Simulation summary

According to r²SCAN, B hopping between interstitial positions in tungsten disilicide [I4/mmm] (highest saddle point on the [001] migration path, B adjacent to 4 Si and 2 W) has a q<sub>Bader</sub>(B) of -1.53 e and a B Bader volume of 10.2 Å³.